ZnCdSi2Bi4 [I-4] was studied in r2SCAN+SOC (remark: doubtful: it includes the strain energy of another functional's geometry), where its energy of mixing from CdSiBi2 and ZnSiBi2 in the I-42d structure equals 5.656 meV/atom.